{"compound": "Cd₂SiS₄", "space_group": "I4̄2m", "system": "+3% strain applied along the [100] axis", "method": "vdW-DF3-opt1", "volume [Å³ per atom]": 24.2}
{"compound": "SrCaPtZn", "space_group": "F4̄3m", "method": "LAK", "volume [Å³ per atom]": 25.5}
{"compound": "Cu₂ZnSnSe₂Te₂", "space_group": "Fmm2", "method": "r²SCAN", "volume [Å³ per atom]": 25.8}
{"compound": "CdSnO₃", "space_group": "R3̄c", "method": "PET-OMat-S (machine-learned potential)", "volume [Å³ per atom]": 12.9}
{"compound": "Pt₇Sn", "space_group": "Fm3̄m", "method": "PET-MAD-S 1.6 (machine-learned potential)", "volume [Å³ per atom]": 15.8}
{"compound": "ordered ZnS₀.₇₅Se₀.₂₅", "space_group": "P4̄m2", "system": "pressurized to 4 GPa", "method": "Stillinger-Weber (force field)", "volume [Å³ per atom]": 19.8}
{"compound": "Pb3SSe2", "space_group": "C2/c", "method": "r²SCAN", "volume [Å³ per atom]": 28.5}
{"compound": "Pt₅Sn", "space_group": "C2/m", "method": "PET-MAD-S 1.6 (machine-learned potential)", "volume [Å³ per atom]": 16.0}
{"compound": "PtSi₄C₄Sn", "space_group": "P3m1", "system": "biaxial ε∥ = +1.5%, (112̄0) plane", "method": "PET-OMat-S (machine-learned potential)", "volume [Å³ per atom]": 13.3}
{"compound": "ordered PbS₀.₈Se₀.₂", "space_group": "R3̄m", "method": "LDA", "volume [Å³ per atom]": 25.0}
{"compound": "ordered Si₀.₇₅Ge₀.₂₅N", "space_group": "Pm", "method": "r²SCAN+D3(BJ)", "volume [Å³ per atom]": 12.8}
{"compound": "GdGaO₃", "space_group": "C2/m", "method": "HISS", "volume [Å³ per atom]": 12.7}